Computed values

r2SCAN+rVV10 gives Ta2NiTe5 (Cmcm) an enthalpy of formation of -0.40 eV/atom.
As measured, RbCaF3 (Pm-3m) has a band gap of 10.8 eV (perovskite, impurity luminescence excitation spectrum). hybrid DFT (HSE06) predicts that cubic rubidium calcium trifluoride has a theoretical minimum direct band gap of 8.82 eV.
hybrid DFT (HSE06) predicts that KSn2Se4 (Cm, no. 8) has a theoretical band-gap energy of 2.04 eV.
DFT (r2SCAN) predicts that zinc antimony nitride (Imm2, no. 44) has a density ρ of 6.31 g/cm^3, a ΔE vs. competing phases of 82 meV/atom and a cohesive energy of the solid of 3.25 eV/atom.
DFT (r2SCAN) predicts that zabuyelite (dilithium carbonate) (C2/c, no. 15) has an electronic part of the relative permittivity at the r²SCAN level of 2.35.
r2SCAN+D4 gives bismuth selenide bromide (Pmn21, no. 31) a volume of 31.1 Å³/atom.
DFT (r2SCAN) gives Zn2(NH2)Br3 (Pc, no. 7) an optical dielectric constant of 3.40.
DFT (r2SCAN) predicts that LiBeAs (P4/nmm, no. 129) (temperature: 300) has a r2SCAN-BTE phonon thermal conductivity at 300 K, maximised over all directions of 10.47 W/(m K), an isotopically pure average lattice thermal conductivity at 300 K (r2SCAN, BTE) of 8.58 W/(m K), a four-phonon (4ph) share of scattering among the phonons responsible for heat transport at 300 K from the Peierls–Boltzmann equation in r2SCAN of 10 %, a κ-weighted median phonon MFP (r2SCAN, BTE, 300 K) of 19.0 nm, a lattice contribution to the thermal conductivity along a at 300 K (Boltzmann transport, r2SCAN functional) of 10.47 W/(m K) and a phonon thermal conductivity along b at 300 K from r²SCAN Boltzmann transport calculations of 10.47 W/(m K).
r2SCAN, from the optical spectrum predicts that AcNiSn3 (Cmmm, no. 65) has a plasma frequency of the conduction electrons of 3.56 eV.
r2SCAN+rVV10 gives cubic potassium hexafluoroantimonate(V) (remark: without LO-TO splitting) a highest Γ-point phonon frequency of 660 cm-1.
DFT (r2SCAN) gives rubidium hexaboride (Pm-3m, no. 221) a net magnetic moment μ of 0.00 μB per atom.
PBEsol, on the structure from r2SCAN+D4 predicts that ScOI (P21/c) has a PBEsol high-frequency dielectric constant of 5.03.
r2SCAN+rVV10 predicts that CsLiTiSe3 (Cmc21, no. 36) has an enthalpy of formation of -1.40 eV/atom.
DFT (r2SCAN) gives AgThTeF3 (R3m, no. 160) a density ρ of 6.22 g/cm^3 and a cohesive energy of the solid of 5.02 eV/atom.
In experiments on AgI (sphalerite, F-43m), the static permittivity is 10. r2SCAN+rVV10 predicts that silver(I) iodide (P-6m2, no. 187) has a static dielectric constant of 15.7.
DFT (r2SCAN) gives bismuth orthotantalate (Pnna, no. 52) a bulk elastic modulus of 105 GPa.